Simulation summary

Q: What does DFT-PBEsol give for rhombohedral Zn2HfSnO6 in R3?
A: The ΔE_f is -2.16 eV/atom.

Q: What does PBE+D3(BJ) give for Nb3WSe4S4 in P1?
A: The D_calc is 6.351 g/cc, the mean nearest-neighbour (NN) spacing is 2.470 Å, the unit-cell parameter a is 6.644 Å, the unit-cell edge length b is 6.646 Å, the c lattice constant is 12.69 Å and the average distance between W and its 6 nearest neighbours is 2.484 Å.

Q: What does DFT-PBEsol give for cobalt on the nickel site (Co_Ni) (site 5 of 8) in monoclinic Ni8GeSi3 in Pm (site fraction 1/16)?
A: The density of electronic states g(E) within roughly 0.4 eV on either side of the Fermi level is 0.433 states/eV per atom.

Task: estimate the r²SCAN+D3(BJ)-ATM result for a sheet of monoclinic Bi2Sb2Se3Te3 in Cm (3 ML) (remark: doubtful).
Answer: IP 5.73 eV

Task: estimate the DFT-HSE06 result for a sheet of rhombohedral SnBiSbTe4 in R3m (2 ML).
Answer: calculated minimum direct band gap 0.693 eV

Q: What does DFT (LDA) give for monoclinic Ni2AuAg (010) in C2/m (d_slab = 5.5 Å)?
A: The total magnetic moment per atom is 0.26 Bohr magnetons per atom.

Q: What does DFT-PBE give for a neutral missing nitrogen atom (v_N) in tetragonal niobium mononitride (NbN) in I41md (36 atoms per supercell) (remark: doubtful)?
A: The net spin magnetization integrated over the cell is 0.113 μ_B and the maximum atom-resolved spin moment is 0.009 μ_B.

Task: estimate the DFT-r2SCAN result for a neutral Zn vacancy (site 3 of 4) in MgZn4S4Se in R3m (30-atom cell).
Answer: mean outward NN displacement Δr around the defect 0.023 Å and largest displacement magnitude among host-lattice atoms 0.083 Å

Task: estimate the DFT-r2SCAN result for orthorhombic CuSn3O4 in Pmm2.
Answer: density of electronic states g(E) within roughly 0.4 eV on either side of the Fermi level 0.212 states/eV per atom

Task: estimate the DFT-PBE result for cubic Pb4Te3S in Pm-3m.
Answer: average volume per atom 34.0 Å³/atom

Q: What does HSE06@PBE give for tetragonal GaAl2As3 (100) in I-4m2 (d_slab = 10.0 Å)?
A: The calculated VBM–CBM gap is 1.38 eV.

Q: What does PBE+D3(BJ) give for orthorhombic Cd2Br3Cl in Fmm2?
A: The mixing energy relative to CdCl2 and CdBr2 in the P-4m2 structure is 1.465 meV per atom and the harmonic average of the effective mass of holes over crystal directions is 0.950 m₀.

Q: What does DFT-PBEsol give for B1 zinc(II) oxide?
A: The mean high-frequency relative permittivity is 5.426, the orientationally averaged refractive index in the long-wavelength limit is 2.329 and the birefringence (n_e − n_o) is 0.000.
In experiments on ZnO (hexagonal, P63mc), the refractive index is 2.02 (anisotropic). In experiments on ZnO (wurtzite, P63mc), the electronic permittivity is 3.75. In experiments on ZnO (zincite, P63mc), the size of the birefringence is 0.016 (at 589 nm, natural crystal, 99.63% ZnO).

Q: What does PBE+D3(BJ) give for mercury on the cadmium site (Hg_Cd) in cubic Sr3CdF8 in Pm-3m (site fraction 1/4) (remark: doubtful: it includes the strain energy of another functional's geometry)?
A: The substitution energy is 2.21 eV.

Q: What does HSE06@PBE give for a neutral missing selenium atom (v_Se) (5-fold site) in monoclinic NaPSe2 in C2/m (32 atoms per supercell) (remark: doubtful)?
A: The calculated maximum bandgap in the neighbourhood of the Fermi energy is 0.646 eV.

Q: What does DFT-PBEsol give for tetragonal BSbO4 (100) in I-4 (d_slab = 9.6 Å)?
A: The E_surf is 1.13 J m-2.

Q: What does DFT-PBE give for a neutral missing antimony atom (v_Sb) in tetragonal La4BiSb in I4mm (30 atoms per supercell)?
A: The mean outward NN displacement Δr around the defect is 0.027 Å and the largest displacement magnitude among host-lattice atoms is 0.069 Å.

Q: What does SevenNet-0 (machine-learned potential) give for cubic BaNbO3 in Pm-3m?
A: The ΔE_f is -2.81 eV/atom.

Q: What does DFT (LDA) give for the (110) surface of L10 MnGa in P4/mmm (11.3 Å film)?
A: The density of electronic states g(E) within roughly 0.2 eV on either side of the Fermi level is 0.641 states/eV per atom, the spin polarization near E_F is -1.10 % and the maximum atom-resolved spin moment is 2.510 μ_B.

Task: estimate the HSE06@PBE result for trigonal SrBa2F6 in P-3m1.
Answer: calculated VBM–CBM gap 8.87 eV

Task: estimate the DFT-PBEsol result for anti-K2NiF4-type Ca4Bi2O (100) (d_slab = 11.7 Å).
Answer: mean nearest-neighbour (NN) spacing 2.669 Å, film thickness t from the outermost nuclear positions 9.799 Å and separation of the closest pair of atoms 2.273 Å

Q: What does optB88-vdW give for monoclinic AuCr2GaO4 in C2/m (biaxially strained by -1% in the ordered crystal's own (001) plane) (remark: not the ground state)?
A: The density of electronic states g(E) within roughly 0.4 eV on either side of the Fermi level is 0.227 states/eV per atom, the spin polarization near E_F is 21.54 % and the maximum atom-resolved spin moment is 2.643 μ_B.

Q: What does DFT-PBEsol give for the (001) surface of Co in Fm-3m (10.4 Å film)?
A: The total magnetic moment per atom is 1.66 Bohr magnetons per atom.

Q: What does MACE-MPA-0 (machine-learned potential) give for cubic LaZn3O4 in P-43m?
A: The shear sound speed (polycrystalline) is 1.784 km s⁻¹ and the Debye temperature from elastic constants is 245.1 K.

Task: estimate the MS2 result for monoclinic cobalt monogermanide (100) in C2/m (d_slab = 5.7 Å).
Answer: density of electronic states g(E) within roughly 0.2 eV on either side of the Fermi level 0.712 states/eV per atom

Task: estimate the DFT-PBE result for trigonal MgCdZnTe3 (11-20) in P3m1 (d_slab = 6.8 Å).
Answer: electron affinity 3.58 eV

Task: estimate the DFT-PBEsol result for the (11-20) surface of CuPt-ordered Ga2PAs in R3m (3.9 Å film).
Answer: electron affinity 3.76 eV

Q: What does PBE+D3(BJ) give for a sheet of 3R-MoSSe (1L nanosheet)?
A: The harmonic average of the effective mass of holes over crystal directions is 0.669 m₀.

Task: estimate the DFT-PBEsol result for a neutral Si-on-Ge antisite (site 1 of 4) in Ge2Si3 in R3m (40-atom cell, Ge-rich) (remark: doubtful: it includes the strain energy of another functional's geometry).
Answer: formation enthalpy -0.07 eV

Q: What does DFT-HSE06 give for orthorhombic TiRuO4 (100) in Cmmm (d_slab = 6.5 Å)?
A: The maximum atom-resolved spin moment is 1.048 μ_B.

Task: estimate the DFT (LDA) result for FeGaCl6 in R3 (remark: doubtful: it includes the strain energy of another functional's geometry).
Answer: ΔE_f -1.10 eV/atom

Q: What does DFT (LDA) give for aluminum on the silicon site (Al_Si) in β-silicon nitride (site fraction 1/12)?
A: The substitution energy is 1.53 eV.